At the r²SCAN level, ordered Cd2SnSe0.5Te2.5 [P3m1, no. 156] shows a N(E) within ~0.4 eV of EF of 0.156 states/eV per atom.
At the r²SCAN level, Sc6AsPS4 [C2/m, no. 12] shows a N(E) within ~0.4 eV of EF of 0.438 states/eV per atom, a maximum zone-centre vibrational frequency of the computational cell of 340.4 cm^-1 and an E_mix (ref. Sc3AsS2 and Sc3PS2, both P-3m1) of 1.196 meV per atom.
According to r²SCAN, HfZrV10 [C2/m] (-0.8% biaxial strain in the (001) plane) has a N(E) within ~0.4 eV of EF of 1.566 states/eV per atom, an energy relative to the unstrained structure of 0.969 meV per atom and a ⟨σ∥⟩ (tension positive) of -1.084 GPa.
At the HSE06 level, HfPtSe2Te2 [C2/m] shows a N(E) within ~0.4 eV of EF of 0.137 states/eV per atom.